With r2SCAN meta-GGA, we obtain for Ti2CrGe2 (P4/mbm) a reflectance (450 nm) of 53 %, a reflectance (550 nm) of 52 %, a reflectance (633 nm) of 51 % and a reflectance (650 nm) of 50 %.
With r2SCAN meta-GGA, we obtain for tetragonal Sn$_2$Pd$_2$Eu (P4/nmm, No. 129) an electrons per atom (filled shells, Sn 5s) of 1.3, a band centre from the Fermi level (filled shells, Sn 5s) of -7.67 eV, an electrons per atom (filled shells, Sn 5p) of 2.7 and a band centre from the Fermi level (filled shells, Sn 5p) of -2.90 eV.
With r2SCAN meta-GGA, we obtain for monoclinic Pt$_8$SrP$_2$ (C2/m, No. 12) a volume of 16.4 Å³/atom.
With r2SCAN+rVV10, we obtain for Ba6Ga2I3Br (C2/m) a states at Fermi level with spin-orbit coupling of 0.39 per eV per atom.
Calculations on monoclinic Cd$_2$Rb$_2$Te$_2$Se (C2/m, No. 12) with r2SCAN+rVV10 yield a volume of 35.8 Å³/atom.
Calculations on monoclinic GaCuLaSrO$_5$ (Cc, No. 9) with r2SCAN meta-GGA yield a bulk over shear modulus of 2.18, a longitudinal sound speed of 5.70 km/s, a transverse sound speed of 3.04 km/s, a mean sound speed of 3.39 km/s, a Debye temperature of 423 K and a minimum lattice thermal conductivity of 1.1 W/(m K).
With r2SCAN meta-GGA, we obtain for orthorhombic Au$_{14}$AgGe (Amm2, No. 38) an energy of formation of 0.03 eV/atom.
With r2SCAN+U, we obtain for trigonal UInKCl$_6$ (P-31c, No. 163) a sizes of spin moments (with spin-orbit coupling, U) of 1.78 μB and a net spin moment (with spin-orbit coupling) of 1.90 μB per formula unit.